Relaxed structures from a DFT study of Ti on Si's site next to interstitial C in SiC (P63mc)

They can include metastable forms and reference structures, such as a clean host or a free molecule. Learned potentials proposed many of the starting structures, and made any amorphous part.

A periodic cell (C201Si199Ti, charge +2), relaxed in r2SCAN:
401
Lattice="15.3893 0 0 -7.6947 13.3275 0 0 0 20.1545" pbc="T T T"
Si 3.082 0.003 0.021
C 6.189 0.008 1.869
C 9.245 0.005 1.88
C 12.308 0.004 1.883
C 15.367 0.007 1.877
C -1.542 2.669 1.885
C 1.516 2.689 1.867
C 4.64 2.692 1.869
C 7.7 2.669 1.885
C 10.774 2.668 1.885
C -3.079 5.331 1.886
C -0.006 5.337 1.883
C 3.077 5.336 1.888
C 6.165 5.34 1.88
C 9.236 5.332 1.885
C -4.616 7.993 1.885
C -1.538 7.99 1.883
C 1.539 7.997 1.887
C 4.617 7.998 1.887
C 7.696 7.992 1.883
C -3.07 10.631 1.867
C 9.228 10.64 1.877
C 0.003 10.66 1.888
C 3.078 10.663 1.887
C 6.153 10.661 1.888
C 3.086 0.006 2.035
Si -0.011 1.785 2.512
Si 6.169 1.785 2.51
Si 9.24 1.78 2.514
Si 12.308 1.779 2.515
Si 3.077 1.912 2.475
Si -1.542 4.447 2.516
Si 7.699 4.448 2.514
Si 10.773 4.444 2.516
Si 1.528 4.468 2.517
Si 4.63 4.473 2.513
Si -3.077 7.104 2.516
Si 0 7.109 2.515
Si 3.078 7.114 2.517
Si 6.157 7.112 2.513
Si 9.233 7.105 2.515
Si -4.616 9.761 2.512
Si -1.523 9.753 2.517
Si 1.543 9.771 2.517
Si 4.613 9.772 2.517
Si 7.68 9.756 2.516
Si -6.252 12.384 2.493
Si -2.962 12.372 2.475
Si 0.032 12.436 2.513
Si 3.081 12.439 2.513
Si 6.133 12.436 2.516
Ti 3.112 0.021 4.295
C -0.004 1.78 4.412
C 6.157 1.778 4.413
C 9.239 1.779 4.413
C 12.309 1.778 4.414
C 3.076 2 4.361
C -1.542 4.445 4.414
C 7.698 4.447 4.413
C 10.773 4.444 4.414
C 1.52 4.475 4.416
C 4.639 4.488 4.407
C -3.078 7.105 4.414
C 0.001 7.109 4.412
C 3.077 7.114 4.413
C 6.155 7.116 4.409
C 9.233 7.106 4.414
C -1.521 9.742 4.416
C 7.678 9.749 4.412
C -4.617 9.77 4.412
C 1.543 9.771 4.413
C 4.612 9.772 4.413
C -2.886 12.327 4.361
C -6.294 12.36 4.397
C 0.049 12.437 4.407
C 3.084 12.436 4.409
C 6.126 12.438 4.412
Si 9.26 0.003 5.035
Si 12.297 0.002 5.037
Si 15.337 0.005 5.035
Si 1.507 2.711 5.034
Si 4.65 2.731 5.025
Si 7.708 2.674 5.034
Si 10.774 2.67 5.038
Si 13.839 2.672 5.036
Si -0.012 5.346 5.038
Si 3.077 5.344 5.035
Si 9.238 5.331 5.038
Si 12.309 5.33 5.038
Si 6.171 5.354 5.035
Si -1.533 7.98 5.038
Si 1.539 7.997 5.037
Si 4.615 7.998 5.036
Si 7.688 7.984 5.037
Si 10.772 7.984 5.036
Si -3.055 10.613 5.034
Si 9.211 10.616 5.035
Si 0.01 10.656 5.035
Si 3.077 10.661 5.036
Si 6.144 10.656 5.035
Si -1.466 13.324 5.025
C 3.624 0.316 6.343
C 9.26 -0.001 6.925
C 1.536 2.661 6.929
C 4.655 2.749 6.919
C 7.708 2.674 6.928
C 10.776 2.667 6.928
C 13.846 2.666 6.929
C -3.077 5.332 6.928
C -0.003 5.335 6.929
C 3.075 5.33 6.926
C 9.236 5.335 6.928
C 6.167 5.355 6.925
C -1.537 7.993 6.929
C 1.536 7.996 6.927
C 4.61 7.994 6.926
C 7.682 7.984 6.927
C 10.77 7.993 6.929
C 9.186 10.608 6.926
C -3.084 10.663 6.929
C -0.003 10.661 6.926
C 3.072 10.659 6.926
C 6.139 10.653 6.926
C -1.448 13.32 6.919
C 4.599 13.324 6.927
C 7.624 13.315 6.926
C -4.983 13.117 7.052
Si 7.763 0.899 7.567
Si 10.777 0.892 7.565
Si 13.797 0.893 7.567
Si 1.33 0.952 7.63
Si 4.879 1.041 7.561
Si -0.018 3.572 7.565
Si 3.079 3.568 7.572
Si 6.198 3.609 7.567
Si 9.247 3.562 7.562
Si 12.308 3.56 7.562
Si -1.542 6.218 7.566
Si 1.536 6.223 7.561
Si 4.616 6.224 7.561
Si 7.699 6.223 7.565
Si 10.775 6.215 7.562
Si 9.21 8.837 7.567
Si -3.072 8.862 7.565
Si 0.001 8.882 7.561
Si 3.074 8.883 7.559
Si 6.145 8.876 7.562
Si -4.667 11.338 7.63
Si -1.527 11.545 7.572
Si 1.542 11.549 7.561
Si 4.603 11.547 7.562
Si 7.659 11.531 7.57
C 4.622 0.892 9.408
C 1.515 0.894 9.474
C 7.702 0.892 9.455
C 10.772 0.89 9.457
C 13.84 0.888 9.458
C -0.004 3.556 9.457
C 3.075 3.554 9.458
C 6.162 3.56 9.455
C 9.236 3.556 9.455
C 12.311 3.555 9.456
C -1.54 6.219 9.457
C 1.537 6.219 9.455
C 4.616 6.219 9.455
C 7.695 6.219 9.457
C 10.773 6.219 9.456
C -3.079 8.881 9.457
C -0.002 8.885 9.455
C 3.075 8.884 9.454
C 6.152 8.882 9.456
C 9.228 8.877 9.458
C -4.624 11.528 9.474
C -1.541 11.549 9.458
C 4.612 11.55 9.456
C 7.688 11.547 9.46
C 1.537 11.551 9.455
Si 3.075 -0.001 10.06
Si 1.532 2.684 10.097
Si 4.618 2.68 10.079
Si 7.702 2.671 10.085
Si 10.773 2.667 10.083
Si 13.844 2.668 10.085
Si -3.079 5.331 10.083
Si -0.002 5.336 10.084
Si 3.076 5.338 10.083
Si 6.156 5.338 10.086
Si 9.234 5.332 10.083
Si -1.536 7.993 10.084
Si 1.538 7.997 10.081
Si 4.612 7.996 10.081
Si 7.687 7.991 10.087
Si 10.771 7.991 10.085
Si -3.065 10.648 10.097
Si 9.211 10.645 10.1
Si 0.005 10.658 10.083
Si 3.075 10.659 10.081
Si 6.143 10.656 10.085
Si -1.526 13.323 10.079
Si 1.544 13.326 10.086
Si 4.608 13.325 10.087
Si 7.668 13.317 10.1
C 3.08 0.002 11.946
C 6.153 0.003 11.96
C 9.233 0 11.969
C 12.309 -0.001 11.971
C 15.385 -0.001 11.975
C -1.54 2.666 11.969
C 1.537 2.667 11.973
C 4.617 2.663 11.96
C 7.695 2.667 11.968
C 10.772 2.666 11.968
C -3.079 5.331 11.968
C -0.001 5.331 11.969
C 3.077 5.33 11.968
C 6.155 5.332 11.969
C 9.233 5.332 11.968
C -4.618 7.996 11.969
C -1.54 7.997 11.969
C 1.537 7.996 11.967
C 4.615 7.996 11.968
C 7.692 7.996 11.971
C -3.079 10.661 11.973
C -0.002 10.662 11.968
C 3.076 10.661 11.968
C 6.152 10.661 11.971
C 9.23 10.66 11.975
Si -0.004 1.779 12.604
Si 3.078 1.778 12.596
Si 6.158 1.779 12.598
Si 9.235 1.778 12.6
Si 12.309 1.777 12.601
Si -1.541 4.444 12.601
Si 1.537 4.446 12.604
Si 4.616 4.444 12.599
Si 7.695 4.444 12.6
Si 10.772 4.443 12.6
Si -3.078 7.107 12.601
Si 0 7.109 12.6
Si 3.076 7.109 12.6
Si 6.152 7.109 12.602
Si 9.232 7.107 12.601
Si -4.618 9.77 12.604
Si -1.537 9.771 12.604
Si 1.538 9.773 12.6
Si 4.613 9.772 12.601
Si 7.688 9.771 12.606
Si -6.157 12.439 12.597
Si -3.077 12.44 12.596
Si 0.001 12.439 12.599
Si 3.076 12.437 12.602
Si 6.149 12.436 12.606
C -0.001 1.777 14.495
C 3.078 1.776 14.49
C 6.155 1.777 14.491
C 9.234 1.777 14.492
C 12.311 1.777 14.493
C -1.539 4.443 14.493
C 1.538 4.442 14.496
C 4.616 4.441 14.492
C 7.694 4.443 14.492
C 10.772 4.443 14.492
C -3.078 7.108 14.493
C 0 7.109 14.493
C 3.077 7.108 14.493
C 6.154 7.109 14.494
C 9.233 7.109 14.493
C -4.618 9.774 14.495
C -1.54 9.775 14.496
C 1.538 9.774 14.493
C 4.616 9.774 14.494
C 7.694 9.775 14.498
C -6.153 12.441 14.491
C -3.08 12.441 14.49
C -0.003 12.44 14.492
C 3.077 12.439 14.494
C 6.156 12.439 14.498
Si 0.001 0.001 15.118
Si 3.078 0.001 15.116
Si 6.155 0.002 15.116
Si 9.234 0.001 15.114
Si 12.31 0.001 15.117
Si 1.538 2.665 15.117
Si 4.617 2.665 15.116
Si 7.696 2.667 15.113
Si 10.772 2.667 15.115
Si 13.848 2.667 15.115
Si -3.079 5.331 15.115
Si -0.001 5.332 15.115
Si 3.078 5.332 15.115
Si 6.156 5.332 15.114
Si 9.234 5.331 15.115
Si -1.539 7.996 15.115
Si 1.538 7.997 15.116
Si 4.616 7.997 15.117
Si 7.694 7.996 15.117
Si 10.772 7.995 15.115
Si -6.155 10.663 15.118
Si -3.079 10.663 15.117
Si 0 10.662 15.115
Si 3.077 10.662 15.117
Si 6.154 10.662 15.119
C 0.003 0.001 17.01
C 3.079 0.001 17.01
C 6.154 0.002 17.008
C 9.234 0 17.002
C 12.312 0 17.004
C -1.54 2.666 17.002
C 1.54 2.663 17.01
C 4.617 2.664 17.008
C 7.696 2.667 17
C 10.773 2.667 17.003
C -3.078 5.332 17.003
C 0 5.332 17.003
C 3.078 5.332 17.004
C 6.156 5.332 17.002
C 9.234 5.332 17.003
C -4.617 7.996 17.002
C -1.538 7.997 17.003
C 1.539 7.997 17.004
C 4.616 7.997 17.005
C 7.694 7.998 17.004
C -6.154 10.665 17.01
C -3.08 10.665 17.01
C 0 10.663 17.004
C 3.078 10.662 17.005
C 6.155 10.663 17.006
Si 1.543 0.887 17.639
Si 4.615 0.888 17.638
Si 7.698 0.892 17.627
Si 10.773 0.89 17.63
Si 13.848 0.891 17.63
Si -0.003 3.557 17.628
Si 3.078 3.558 17.631
Si 6.16 3.557 17.627
Si 9.235 3.556 17.631
Si 12.31 3.555 17.631
Si -1.54 6.22 17.631
Si 1.539 6.221 17.632
Si 4.617 6.221 17.632
Si 7.696 6.22 17.63
Si 10.773 6.219 17.631
Si -3.078 8.882 17.628
Si 0 8.885 17.632
Si 3.078 8.886 17.634
Si 6.155 8.885 17.633
Si 9.234 8.883 17.63
Si 7.692 11.55 17.633
Si -4.617 11.556 17.639
Si -1.536 11.55 17.631
Si 1.54 11.551 17.632
Si 4.616 11.551 17.633
C 7.701 0.893 19.522
C 10.774 0.891 19.526
C 13.849 0.892 19.526
C -0.005 3.558 19.523
C 3.079 3.557 19.528
C 6.162 3.558 19.522
C 9.236 3.556 19.527
C 12.311 3.556 19.528
C -1.54 6.22 19.526
C 1.538 6.221 19.529
C 4.618 6.221 19.529
C 7.697 6.221 19.526
C 10.773 6.219 19.528
C -3.078 8.88 19.523
C 0 8.885 19.529
C 3.078 8.886 19.53
C 6.156 8.885 19.53
C 9.235 8.883 19.526
C -1.536 11.551 19.528
C 1.54 11.552 19.529
C 4.617 11.552 19.53
C 7.694 11.551 19.531
C 1.545 0.887 19.555
C 4.615 0.888 19.552
C -4.616 11.558 19.555
Si 6.173 0.002 20.135
Si 9.24 0.002 20.145
Si 12.309 0.002 20.146
Si 15.378 0.001 20.14
Si -1.542 2.669 20.147
Si 1.531 2.68 20.135
Si 4.626 2.68 20.135
Si 7.7 2.669 20.146
Si 10.773 2.667 20.148
Si -3.078 5.332 20.149
Si -0.002 5.335 20.147
Si 3.078 5.337 20.149
Si 6.16 5.337 20.145
Si 9.235 5.332 20.148
Si -4.616 7.993 20.147
Si -1.537 7.994 20.147
Si 4.616 7.998 20.15
Si 7.694 7.995 20.146
Si -3.07 10.649 20.135
Si 0.004 10.66 20.149
Si 3.078 10.662 20.15
Si 6.152 10.661 20.15
Si 9.228 10.653 20.14
Si 1.54 7.998 20.15

A periodic cell (C201Si199Ti), relaxed in r2SCAN:
401
Lattice="15.3893 0 0 -7.6947 13.3275 0 0 0 20.1545" pbc="T T T"
Si 7.692 2.665 0
Si 10.769 2.665 -0.002
Si 3.074 5.329 0.001
Si 9.231 5.329 -0.002
Si 1.535 7.995 0
Si 4.613 7.994 -0.002
Si -0.004 10.661 0.001
Si 3.073 10.66 -0.002
Si -4.623 13.324 0.029
C 6.164 0.002 1.878
C 9.231 0 1.885
C 12.299 0 1.88
C 15.359 0.004 1.857
C 1.519 2.674 1.87
C 4.623 2.672 1.878
C 7.691 2.664 1.89
C 10.768 2.665 1.887
C 13.843 2.665 1.884
C -0.008 5.331 1.885
C 3.073 5.328 1.891
C 6.155 5.329 1.885
C 9.23 5.328 1.887
C 12.307 5.329 1.887
C -1.543 7.99 1.885
C 1.533 7.994 1.889
C 4.611 7.992 1.886
C 7.688 7.986 1.88
C 10.767 7.991 1.884
C -3.081 10.642 1.87
C 9.221 10.634 1.857
C -0.005 10.66 1.891
C 3.071 10.659 1.886
C 6.147 10.657 1.883
C -4.629 13.321 1.963
Si -0.009 1.772 2.51
Si 3.068 1.831 2.505
Si 6.153 1.776 2.522
Si 9.231 1.776 2.52
Si 12.305 1.775 2.516
Si -1.544 4.44 2.517
Si 1.528 4.446 2.52
Si 4.618 4.448 2.524
Si 7.692 4.441 2.52
Si 10.769 4.441 2.518
Si -3.083 7.105 2.517
Si -0.006 7.105 2.518
Si 3.072 7.105 2.52
Si 6.151 7.104 2.515
Si 9.228 7.104 2.516
Si -4.626 9.769 2.51
Si -1.542 9.763 2.52
Si 1.533 9.771 2.52
Si 4.608 9.769 2.516
Si 7.682 9.758 2.513
Si -6.232 12.395 2.494
Si -3.036 12.403 2.505
Si 0.005 12.438 2.524
Si 3.072 12.437 2.515
Si 6.136 12.436 2.513
C -6.364 12.319 4.315
C -0.007 1.767 4.41
C 6.155 1.777 4.423
C 9.236 1.778 4.417
C 12.305 1.775 4.413
C 3.07 1.976 4.357
C -1.544 4.44 4.414
C 7.696 4.444 4.417
C 10.771 4.442 4.415
C 1.516 4.466 4.418
C 4.634 4.469 4.418
C -3.083 7.105 4.414
C -0.005 7.105 4.414
C 3.071 7.106 4.415
C 6.147 7.105 4.409
C 9.228 7.104 4.413
C -1.53 9.743 4.418
C 7.661 9.73 4.404
C -4.63 9.773 4.41
C 1.533 9.769 4.415
C 4.601 9.765 4.41
C -2.91 12.333 4.357
C 0.031 12.441 4.418
C 3.071 12.434 4.409
C 6.101 12.432 4.404
Ti -4.622 13.325 4.746
Si 9.247 -0.001 5.037
Si 1.52 2.69 5.032
Si 4.628 2.693 5.047
Si 7.7 2.669 5.042
Si 10.773 2.667 5.038
Si 13.846 2.661 5.034
Si -0.011 5.338 5.038
Si 3.076 5.33 5.036
Si 6.162 5.344 5.037
Si 9.235 5.331 5.038
Si 12.309 5.33 5.036
Si -1.538 7.984 5.038
Si 1.533 7.994 5.036
Si 4.609 7.992 5.034
Si 7.68 7.98 5.034
Si 10.766 7.996 5.034
Si -3.067 10.634 5.032
Si 9.182 10.638 5.018
Si -0.002 10.661 5.036
Si 3.069 10.658 5.034
Si 6.137 10.652 5.025
Si -1.51 13.324 5.047
Si 4.595 13.324 5.034
Si 7.648 13.296 5.018
C 3.782 0.407 6.575
C -5.063 13.07 6.756
C 6.301 0.003 6.946
C 9.28 0.001 6.929
C 1.547 2.643 6.931
C -1.539 2.664 6.927
C 7.722 2.681 6.938
C 10.784 2.67 6.93
C 4.692 2.79 6.946
C -3.074 5.334 6.928
C -0.001 5.329 6.93
C 3.076 5.328 6.93
C 9.243 5.339 6.93
C 6.179 5.371 6.929
C -4.618 7.998 6.927
C -1.541 7.997 6.93
C 1.534 7.994 6.928
C 4.608 7.992 6.925
C 7.682 7.984 6.926
C 6.131 10.648 6.92
C 9.169 10.593 6.918
C -3.094 10.681 6.931
C -0.004 10.662 6.93
C 3.069 10.657 6.925
C 4.599 13.323 6.926
C 7.602 13.307 6.918
Si 1.395 0.873 7.565
Si 7.788 0.9 7.572
Si 10.789 0.892 7.563
Si 13.808 0.886 7.557
Si 0.001 3.552 7.559
Si 3.092 3.557 7.572
Si 6.212 3.63 7.572
Si 9.256 3.567 7.562
Si 12.318 3.56 7.558
Si -1.538 6.22 7.561
Si 1.539 6.219 7.558
Si 4.619 6.222 7.559
Si 7.706 6.232 7.563
Si 10.78 6.223 7.558
Si -3.079 8.888 7.559
Si -0.001 8.886 7.558
Si 3.073 8.882 7.556
Si 6.146 8.877 7.555
Si 9.21 8.85 7.557
Si -4.703 11.434 7.565
Si 4.604 11.547 7.555
Si 7.659 11.53 7.552
Si -1.53 11.562 7.572
Si 1.541 11.552 7.559
Si 4.956 1.085 7.657
C 1.535 0.89 9.443
C -4.618 11.547 9.443
C 4.665 0.917 9.485
C 7.721 0.899 9.468
C 10.782 0.893 9.459
C 13.848 0.89 9.455
C 0.004 3.555 9.455
C 3.086 3.553 9.465
C 6.178 3.572 9.468
C 9.248 3.563 9.459
C 12.318 3.558 9.455
C -1.535 6.222 9.456
C 1.542 6.22 9.455
C 4.621 6.22 9.456
C 7.703 6.226 9.459
C 10.779 6.224 9.455
C -3.075 8.888 9.455
C 0.001 8.888 9.455
C 3.078 8.885 9.453
C 6.155 8.884 9.453
C 9.233 8.883 9.455
C 7.69 11.548 9.451
C -1.535 11.559 9.465
C 1.541 11.554 9.456
C 4.615 11.551 9.453
Si 3.091 0.008 10.042
Si 6.189 0.003 10.104
Si 9.25 0.002 10.088
Si 12.314 0 10.081
Si -1.536 2.667 10.078
Si 1.542 2.669 10.078
Si 4.636 2.693 10.104
Si 7.714 2.677 10.089
Si 10.782 2.67 10.081
Si -3.073 5.334 10.079
Si 0.003 5.333 10.078
Si 3.081 5.335 10.081
Si 6.165 5.345 10.088
Si 9.242 5.338 10.081
Si -4.615 7.999 10.078
Si -1.536 7.999 10.078
Si 1.54 7.998 10.077
Si 4.617 7.998 10.078
Si 7.695 8 10.081
Si -3.073 10.663 10.078
Si 0.005 10.663 10.081
Si 3.079 10.662 10.078
Si 6.152 10.66 10.077
Si 9.226 10.66 10.078
Si 7.689 13.323 10.078
C 3.088 0.006 11.943
C 0.003 0.001 11.964
C 6.169 0.003 11.982
C 9.241 0.001 11.974
C 12.315 0 11.969
C -1.535 2.667 11.967
C 1.543 2.666 11.965
C 4.626 2.676 11.982
C 7.703 2.671 11.975
C 10.778 2.668 11.969
C -3.075 5.333 11.967
C 0.003 5.332 11.967
C 3.081 5.333 11.97
C 6.16 5.338 11.974
C 9.238 5.335 11.969
C -4.614 8 11.967
C -1.537 7.999 11.967
C 1.54 7.998 11.967
C 4.618 7.998 11.967
C 7.696 8 11.969
C -6.154 10.665 11.964
C -3.076 10.666 11.965
C 0.003 10.664 11.97
C 3.079 10.663 11.967
C 6.156 10.663 11.966
Si 0.003 1.778 12.596
Si 3.083 1.78 12.594
Si 6.165 1.783 12.607
Si 9.241 1.779 12.603
Si 12.315 1.778 12.598
Si -1.536 4.444 12.597
Si 1.541 4.444 12.598
Si 7.7 4.448 12.603
Si 10.776 4.445 12.599
Si 4.621 4.452 12.607
Si -3.075 7.11 12.597
Si 0.002 7.109 12.597
Si 3.079 7.111 12.599
Si 6.157 7.114 12.601
Si 9.236 7.111 12.598
Si -4.614 9.776 12.596
Si -1.537 9.775 12.598
Si 1.541 9.774 12.599
Si 4.617 9.774 12.598
Si 7.696 9.777 12.598
Si -6.148 12.444 12.588
Si -3.073 12.443 12.594
Si 0.01 12.438 12.607
Si 3.083 12.438 12.601
Si 6.159 12.439 12.598
C 0.002 1.778 14.49
C 3.08 1.777 14.49
C 6.159 1.779 14.498
C 9.236 1.778 14.496
C 12.313 1.777 14.492
C -1.538 4.444 14.491
C 1.54 4.442 14.493
C 4.618 4.445 14.499
C 7.696 4.445 14.496
C 10.774 4.444 14.493
C -3.077 7.109 14.491
C 0.001 7.109 14.491
C 3.078 7.109 14.493
C 6.156 7.111 14.494
C 9.234 7.11 14.492
C -4.616 9.775 14.49
C -1.539 9.775 14.493
C 1.539 9.774 14.493
C 4.617 9.774 14.492
C 7.696 9.776 14.492
C -6.151 12.442 14.486
C -3.077 12.441 14.49
C 0.003 12.439 14.499
C 3.08 12.438 14.494
C 6.158 12.44 14.492
Si 0.003 0.001 15.113
Si 3.08 0.001 15.115
Si 6.157 0.001 15.119
Si 9.236 0 15.119
Si 12.313 0 15.115
Si -1.538 2.667 15.113
Si 1.54 2.665 15.115
Si 4.618 2.666 15.119
Si 7.698 2.668 15.119
Si 10.774 2.667 15.116
Si -3.077 5.332 15.115
Si 0.001 5.332 15.115
Si 3.078 5.333 15.118
Si 6.157 5.334 15.119
Si 9.235 5.333 15.116
Si -4.616 7.997 15.113
Si -1.538 7.997 15.115
Si 1.539 7.997 15.117
Si 4.616 7.998 15.117
Si 7.695 7.998 15.115
Si -6.154 10.664 15.113
Si -3.078 10.664 15.115
Si 0.001 10.661 15.118
Si 3.078 10.662 15.117
Si 6.156 10.662 15.115
C 0 0 17.003
C 3.077 0 17.004
C 6.153 0 17.008
C 9.233 -0.001 17.005
C 12.309 -0.001 17.001
C -1.541 2.666 16.999
C 1.538 2.664 17.005
C 4.615 2.664 17.008
C 7.695 2.666 17.005
C 10.772 2.666 17.004
C -3.079 5.331 17.003
C -0.001 5.331 17.002
C 3.076 5.331 17.005
C 6.155 5.331 17.005
C 9.233 5.331 17.004
C -4.617 7.995 16.999
C -1.539 7.996 17.002
C 1.537 7.996 17.005
C 4.615 7.996 17.005
C 7.693 7.996 17.001
C -6.156 10.663 17.003
C -3.08 10.663 17.005
C -0.001 10.661 17.005
C 3.076 10.661 17.005
C 6.153 10.661 17.002
Si 1.54 0.886 17.638
Si 4.612 0.886 17.641
Si 7.694 0.889 17.634
Si 10.771 0.889 17.634
Si 13.847 0.89 17.628
Si -0.003 3.554 17.631
Si 3.076 3.554 17.636
Si 6.156 3.554 17.634
Si 9.233 3.554 17.635
Si 12.31 3.554 17.633
Si -1.54 6.219 17.633
Si 1.537 6.219 17.636
Si 4.615 6.219 17.636
Si 7.694 6.219 17.634
Si 10.772 6.219 17.633
Si -3.08 8.883 17.631
Si -0.002 8.884 17.636
Si 3.076 8.884 17.636
Si 6.154 8.884 17.634
Si 9.232 8.882 17.628
Si -1.54 11.549 17.636
Si 1.537 11.55 17.636
Si 4.615 11.55 17.634
Si 7.692 11.549 17.631
Si -4.619 11.553 17.638
C 1.537 0.885 19.538
C 4.609 0.884 19.542
C 7.693 0.889 19.527
C 10.768 0.889 19.527
C 13.841 0.891 19.518
C -0.007 3.555 19.523
C 3.074 3.553 19.529
C 6.155 3.553 19.527
C 9.231 3.553 19.53
C 12.307 3.554 19.528
C -1.543 6.218 19.527
C 1.536 6.218 19.531
C 4.614 6.217 19.531
C 7.692 6.216 19.527
C 10.77 6.216 19.528
C -3.081 8.879 19.523
C -0.004 8.883 19.531
C 3.074 8.883 19.53
C 6.152 8.882 19.527
C 9.23 8.876 19.518
C -1.542 11.549 19.529
C 1.535 11.55 19.531
C 4.612 11.549 19.527
C 7.689 11.547 19.522
C -4.621 11.552 19.538
Si 12.305 0 20.148
Si 15.374 0.001 20.139
Si 1.529 2.668 20.145
Si 13.844 2.665 20.149
Si 7.691 7.991 20.148
Si 10.769 7.992 20.149
Si 9.226 10.649 20.139
Si -3.081 10.653 20.145
Si 6.157 0 20.15
Si 9.231 0 20.152
Si 4.617 2.668 20.15
Si -0.005 5.33 20.152
Si 6.154 5.329 20.152
Si 12.308 5.329 20.152
Si -1.543 7.993 20.152
Si 6.151 10.659 20.15
